| formula | space group | case | method | remark | result |
|---|---|---|---|---|---|
| orthorhombic Ni2VS4 | #74 | - | HSE06 | doubtful | largest spin moment on one atom 1.621 μB |
| monoclinic AgAl (100) surface | #12 | film 12.2 angstroms in thickness | vdW-DF-C09 | doubtful: it includes the strain energy of another functional's geometry | surface energy 1.5 J/m² |
| Rb2NaRhF6 | Fm-3m | (110) surface, 9.0 Å film | PBEsol | - | electron affinity 3.5 eV |
| rhombohedral Ba3NiS4 | #167 | - | PBEsol | - | density 4.559 g/cm³; mean distance to the nearest neighbour 2.639 Å; lattice constant a 8.949 Å; lattice constant c 18.87 Å; mean distance from S to its nearest neighbour 2.387 Å |
| tetragonal Nb5Al3 (101) surface | #140 | film 4.5 angstroms in thickness | HSE06 | doubtful: it includes the strain energy of another functional's geometry | surface energy 2.2 J/m² |
| monoclinic In2HfSe3 | #11 | nanosheet, layer number N = 1 | HSE06 | - | calculated band gap 1.0 eV |
| Cs4Cu2SbBi | Amm2 | - | r2SCAN | - | lattice constant a 7.091 Å; lattice constant b 11.89 Å; lattice constant c 7.891 Å |
| monoclinic Cu2HfS2Se | #12 | - | PBEsol | - | lowest optical phonon at the zone centre (negative if imaginary) 45.08 cm⁻¹ |
| trigonal NaCuBrI (11-20) surface | #156 | film 6.5 angstroms in thickness | r2SCAN | - | surface energy 0.1 J/m² |
| rhombohedral MgCd3STe3 (11-20) surface | #160 | film 11.2 angstroms in thickness | LDA | - | ionization energy 5.6 eV |
| CrMnIrSi | - | (110) slab, thickness ≈ 8 Å, Ti substituted for the outermost Cr | SOGGA | doubtful | calculated band gap 0.0 eV |
| hexagonal La2LuScO6 (11-20) surface | #187 | film 3.8 angstroms in thickness | SevenNet-0 (machine-learned potential) | - | surface energy 0.9 J/m² |
| tetragonal RbKCdO2 (110) surface | #107 | film 11.3 angstroms in thickness | LDA | - | ionization energy 4.0 eV |
| BaCuSnSb | P21/m | - | BEEF-vdW | - | density of states within about 0.4 eV of the Fermi level 0.415 states/eV per atom |
| tetragonal Mg3BN3 (110) surface | #123 | film 10.9 angstroms in thickness | HSE06 | - | mean distance to the nearest neighbour 1.742 Å; distance between the film's outermost nuclei 8.836 Å; shortest distance between two atoms 1.338 Å |
| rhombohedral TiCo2Al2 | #160 | - | PBEsol | - | bulk modulus 142 GPa |
| trigonal GaAl3As2Sb2 (11-20) surface | #156 | film 8.3 angstroms in thickness | MS1 | doubtful: it includes the strain energy of another functional's geometry | surface energy 0.5 J/m² |
| monoclinic Ga2Al2BAs5 | #8 | neutral B self-interstitial, 30-site supercell, all Δμ = 0 relative to the elemental phases | r2SCAN | - | formation energy 1.9 eV |
| tetragonal Sc3BC3 (110) surface | #123 | film 9.3 angstroms in thickness | r2SCAN+rVV10 | - | work function 3.8 eV |
| Co2Ge3O8 | C2/m | (110) surface, 14.7 Å film | PBEsol | - | largest spin moment on one atom 2.475 μB |
| BaZnIn6 | P4/mmm | neutral H interstitial, 32-atom cell | PBEsol | - | density of states within about 0.4 eV of the Fermi level 0.297 states/eV per atom |
| hexagonal Sr3MnN3 (0001) surface | #176 | film 5.2 angstroms in thickness | MACE-MPA-0 (machine-learned potential) | - | surface energy 0.5 J/m² |
| trigonal ZrSn2S6 | #162 | nanosheet, 3L | HISS+SOC | - | calculated smallest direct gap 2.221 eV |
| monoclinic In6GaTe4Se3 | #8 | neutral In vacancy (site 3 of 6), 42-site supercell, all Δμ = 0 relative to the elemental phases | MS-PBEl | doubtful: it includes the strain energy of another functional's geometry | formation energy 0.0 eV |
| monoclinic Pt2NiCu3 (100) surface | #12 | film 11.7 angstroms in thickness | r2SCAN+rVV10 | doubtful: the average over energy may be far from the value at the Fermi level itself, and can even change the other way | density of states within about 0.2 eV of the Fermi level 0.633 states/eV per atom |
| cubic LiZrRhPb | #216 | - | PBEsol | - | electron effective mass 2.63 electron masses |
| rhombohedral Ta2W5 (0001) surface | #166 | film 6.4 angstroms in thickness | r2SCAN | - | density of states within about 0.2 eV of the Fermi level 0.940 states/eV per atom |
| tetragonal Ba2ZrSnO6 | #139 | F-for-O substitution, substitution level 1/18 | PBEsol | doubtful | net spin moment of the cell 0.111 μB; largest spin moment on one atom 0.022 μB |
| orthorhombic ZrIr2Si (001) surface | #63 | film 3.4 angstroms in thickness | r2SCAN | - | mean distance to the nearest neighbour 2.511 Å; distance between the film's outermost nuclei 2.538 Å; shortest distance between two atoms 2.464 Å |
| tetragonal ZnIn2GeN4 (100) surface | #121 | film 11.9 angstroms in thickness | r2SCAN | - | calculated band gap 0.0 eV |
| tetragonal Ba2SrMg | #123 | - | PBEsol | - | elastic Debye temperature 141.7 K |
| tetragonal BaPtAl6 | #123 | - | r2SCAN | - | volume 21 Å³ per atom |